HSE run on MnTe₂S₆ (space group #12), 2D sheet, 2-layer slab finished: net magnetization = 0.3 μB/atom
MS-PBEl run on PdBaCl₄ (space group #60), Ga incorporated on the Pd sublattice (GaPd), 1-in-4 replacement finished: M_tot per cell = 1.001 μB, largest local spin magnetic moment μ_spin = 0.691 μB
r²SCAN run on SnGa₂Mn₂, film with its surfaces parallel to the (0001) planes, with a thickness of about 15 Å, orientation given in the ordered crystal's own axes finished: net magnetization = 1.3 μB/atom
r²SCAN run on ordered AlAs₀.₅Sb₀.₅ (space group #8), Te incorporated on the Sb sublattice (TeSb) (site 2 of 3), 1-in-8 replacement (remark: doubtful) finished: average DOS within approximately ±0.4 eV of the Fermi level = 0.241 states/eV per atom
r²SCAN run on ordered Hf₀.₇₅Ti₀.₂₅Se₂, neutral Se monovacancy (VSe) (site 2 of 4) in a sheet, vs. pure elements, 36 atoms/cell finished: formation enthalpy = 2.3 eV
HSE run on Al₃CuPt₄(1 0 0) slab (space group #69), thickness t = 7.9 Å (remark: doubtful: it includes the strain energy of another functional's geometry) finished: surface formation energy = 1.8 J/m²
BEEF-vdW run on Cu₂Pd₉Cr (space group #123), neutral Pd antisite on the Cr site (PdCr), 48-atom supercell (remark: not the ground state) finished: average DOS within approximately ±0.4 eV of the Fermi level = 1.108 states/eV per atom, spin polarization near the Fermi level = 17.75 %, largest local spin magnetic moment μ_spin = 2.945 μB
GGA-PBEsol run on Mo₄CrV₄ (space group #12) finished: ΔEf = -0.1 eV per atom
vdW-DF3-opt2 run on HfRh6Si4 (space group P-6m2), Ir substituting for Rh (5-fold site), 1 in 18 finished: average DOS within approximately ±0.4 eV of the Fermi level = 0.406 states/eV per atom
HSE run on VRhNiZn (space group P4mm), (110) surface, 3.8 Å film finished: calculated Eg = 0.0 eV
N12 run on IrTi₂Si₂(1 0 0) slab (space group #127), thickness t = 6.1 Å finished: work function Φ = 4.0 eV
PET-OMAD-S (machine-learned potential) run on ordered Al₂.₅Ga₀.₅NAs₂ (space group #8) finished: bulk modulus K = 83 GPa
GGA-PBEsol run on L12 FeNi₃(3 1 1) slab (space group #221), thickness t = 6.3 Å finished: work function Φ = 4.7 eV
r²SCAN run on GaCuPdIr (space group #216), neutral Ga monovacancy (VGa), 32-atom supercell finished: average outward relaxation of the first-neighbor shell around the defect = -0.037 angstrom, displacement d_max of the most displaced host atom = 0.090 angstrom
DFT-LDA run on perovskite IrCaO₃(0 0 1) slab, thickness t = 5.3 Å finished: average DOS within approximately ±0.2 eV of the Fermi level = 0.654 states/eV per atom
rVV10 run on OsLiCl₆ (space group #12), neutral Li antisite on the Os site (LiOs), 32-atom supercell finished: M_tot per cell = 1 μB, largest local spin magnetic moment μ_spin = 1.600 μB
PBEsol+DMFT run on Sn₃V₂S₁₀ (space group #12), 2D sheet, 1L finished: largest long-lived d-shell local moment in the paramagnetic state = 0.803 μB, instantaneous d-shell moment (maximum over sites) = 1.885 μB, mass enhancement m*/m = 1.683
HSE run on CN (space group #58), Cl incorporated on the N sublattice (ClN), 1-in-16 replacement finished: a = 4.049 angstrom, unit cell dimension b = 5.621 angstrom, unit-cell edge length c = 2.365 angstrom, average nearest-neighbor distance at the 3-coordinate dopant site = 1.967 angstrom, relative change in volume per atom = 10.49 %
HSE run on AgCdInS3 (space group Cm), (010) surface, 8.1 Å film finished: ionisation energy = 6.4 eV
MACE-MPA-0 (machine-learned potential) run on AlCr (space group #129), neutral Cr monovacancy (VCr), supercell size: 32 atoms, chemical potential limit: Al-rich finished: formation enthalpy = 1.6 eV
r2SCAN+D3(BJ) run on Sn₄TaS₅Se₅ (space group #8), 2D sheet, 1L finished: average DOS within approximately ±0.2 eV of the Fermi level = 0.109 states/eV per atom
DD-r2SCANH run on ZnSc₂O₄ spinel, In incorporated on the Sc sublattice (InSc), 1-in-8 replacement finished: calculated widest band gap in the vicinity of the Fermi level = 5.909 eV, calculated energy gap between occupied and unoccupied states = 5.909 eV
vdW-DF2 run on Al₂S₃ (space group #12), neutral Al monovacancy (VAl) (6-fold site), supercell size: 60 atoms, chemical potential limit: Al-rich (remark: doubtful: it includes the strain energy of another functional's geometry) finished: formation enthalpy = 5.4 eV
vdW-DF2 run on Ge₂BiSbS₂Te₃ (space group #8) finished: calculated Eg = 0.5 eV
r2SCAN+D3(BJ) run on ordered K₀.₅Na₀.₅RuO₃ (space group #15), Cs incorporated on the K sublattice (CsK), 1-in-4 replacement (remark: not the ground state) finished: substitutional energy = 0.3 eV
GGA-PBEsol run on Ca4Al3Si (space group Pmm2), neutral Al interstitial, 32-atom cell finished: average DOS within approximately ±0.4 eV of the Fermi level = 0.573 states/eV per atom
GGA-PBEsol run on Pb2CGe (space group R3m) finished: volume = 25 Å³ per atom
r²SCAN run on MgSn2 (space group R32), neutral Sn vacancy (next to 4 Mg and 8 Sn), 24-atom cell finished: average DOS within approximately ±0.4 eV of the Fermi level = 0.467 states/eV per atom
DD-r2SCANH run on ordered Mg₀.₅Cd₀.₅Se₀.₂₅Te₀.₇₅ (space group #5) finished: calculated widest band gap in the vicinity of the Fermi level = 2.531 eV, calculated energy gap between occupied and unoccupied states = 2.531 eV
HSE run on ordered In₀.₇₅Ga₀.₂₅N (space group #121), neutral Ga self-interstitial (Gaᵢ), vs. pure elements, 32 atoms/cell (remark: doubtful: it includes the strain energy of another functional's geometry) finished: formation enthalpy = 5.9 eV
MS-B86bl run on Pd8Au (space group C2/m) finished: average DOS within approximately ±0.4 eV of the Fermi level = 1.637 states/eV per atom
rVV10 run on Hf₃S₃Se₂Te (space group #156), Bi incorporated on the Te sublattice (BiTe), 1-in-4 replacement finished: average DOS within approximately ±0.4 eV of the Fermi level = 0.237 states/eV per atom